rhombohedral lithium magnesium sulfide (Li$_{3}$MgS$_{8}$) in R-3 / r2SCAN / crystal density: 2.23 g/cm³ / decomposition energy ΔE$_{d}$ (compound minus competing phases): 168 meV/atom / cohesive energy (E$_{coh}$): 3.17 eV/atom / electronic density of states at the Fermi level N(E$_{F}$): 0.61 per eV per atom